Computed values

Task: estimate the r2SCAN+rVV10 result for Cl/Pd(110) with 14.0 Cl atoms nm⁻² adsorbed on the originally clean surface (0.86 nm² slab cell) (remark: a rebuilt layer, which a real surface needn't reach; from a provisional projection; its electronic state is in doubt; r2SCAN+rVV10's magnetism here may be an artefact).
Answer: average ICOHP(Cl–Pd) (added Cl bound to 2 Pd, one or more of which sit over 0.6 Å above it) -2.25 eV and mean ICOBI bond order of Cl–Pd bonds for an added Cl atom bound to 2 Pd with at least one of them over 0.6 Å higher than itself 0.36